DFT results

manganese cobalt gallium germanide Mn2Co4GaGe in R-3m
functional: r2SCAN, with independent particles
k (film, λ = 248 nm): 2.00
film refractive index at 248 nm: 1.90